Computed values

Task: estimate the rev-vdW-DF2 result for HfMo2S8 [C2/m, #12].
Answer: mean atomic volume 22.1 Å³ per atom

Q: What does HSE06 give for B2Rh3Y [P6/mmm, #191]?
A: The mean atomic volume is 12.9 Å³ per atom.